| Formula | Space group | Case | Theory | Result |
|---|---|---|---|---|
| thortveitite-type Sc2Ge2O7 | C2/m | - | CAM-B3LYP | calculated E_g (direct) 9.588 eV |
| MnNiPdO6 | No. 149 | - | rVV10 | maximum local spin moment 2.510 Bohr magnetons |
| PdAuAgSn2 | No. 156 | - | PET-MAD-S 1.6 (machine-learned potential) | heat of formation -0.10 eV atom⁻¹ |
| Ba3Si5 | No. 189 | lattice fixed to that of Sr3Si5 | HSE06 | calculated energy band gap 0.00 eV |